{"formula": "Cs2NiO3", "sg": "Cmme", "xc": "r2SCAN+rVV10", "mass density [g/cm^3]": 4.78, "formation energy ΔEcp relative to the most competing phases [meV atom⁻¹]": 47, "crystal binding energy relative to isolated atoms [eV/atom]": 3.76}
{"formula": "RaBa2Ac2Sb2Se3", "sg": "R3m", "xc": "r2SCAN+rVV10", "volume [Å³ per atom]": 38}
{"formula": "LiBiO2", "sg": "P4mm", "xc": "HSE", "computed Eg [eV]": 2.3}
{"formula": "RbTh2Se6", "sg": "Immm", "xc": "HSEsol", "computed Eg [eV]": 0.0}
{"formula": "TbRhBi", "sg": "P6_3mc", "case": "compare: structure", "xc": "PBEsol against the same structure", "PBEsol total energy minus that of the lower structure in the attempt's report [meV atom⁻¹]": 56}
{"formula": "Gd2Mn2I", "sg": "Cmcm", "xc": "r2SCAN+rVV10", "mass density [g/cm^3]": 7.17, "crystal binding energy relative to isolated atoms [eV/atom]": 3.80, "electronic density of states at the Fermi level N(EF) [per eV per atom]": 0.59}
{"formula": "VAu2", "sg": "P6/mmm", "xc": "GGA-PBE", "formation energy [eV/atom]": 0.1}
{"formula": "Sc(HF2)F2", "sg": "C2/m", "xc": "r²SCAN", "formation energy [eV/atom]": -3.4}